Computed values

With r²SCAN, we obtain for diffusion of the N vacancy along the Σ17 (410)[001] symmetric tilt grain boundary in rock-salt TiN (remark: not checked against measurements) an E_seg relative to the same defect in bulk TiN (negative = bound) of 0.09 eV.